compound	symmetry	theory	magnetic moment per atom [μB per atom]
monoclinic MgWO4	-	rev-vdW-DF2	0.00
IrInSn	P4/nmm, no. 129	PBEsol	0.00